The H-Pd pair (Hᵢ–Pd_{Si}) in c-Si (charge 0, spin 1/2, about C1 symmetry, nucleus: Si with 4 Si at 2.34 to 2.36 Å, 5.97 Å from the atom with the most spin) was studied in r2SCAN on HSE06 geometries, where its Voronoi atomic spin population ρ equals 0.035 electrons.